DFT results

V2AlC (P63/mmc, hexagonal), Co on the vanadium site; PBEsol on r2SCAN geometries; magnetic moment of Co: 0.0 μB
Ti (P63/mmc), Co migration by the vacancy mechanism, on Ti's site, paired with a vacancy of Ti; PBEsol on r2SCAN geometries; magnetic moment of Co (in the lowest state): 0.0 μB
Mo (Im-3m, cubic), Co impurity on the (110) surface, surface: vicinal (5 4 -1), unreconstructed, step direction: [1-11], terrace width: 11.5 Å, line density: 1 Co per 8.1 Å of step, site: step foot, top layer, substituting Mo; RPBE on rescaled PBEsol geometries; magnetic moment of Co: 1.5 μB
Ir (Fm-3m, cubic), Co diffusion by exchange with a vacancy, replacing iridium, with an iridium-site vacancy as its partner; RPBE on r2SCAN geometries; magnetic moment of Co (in the lowest state): 1.25 μB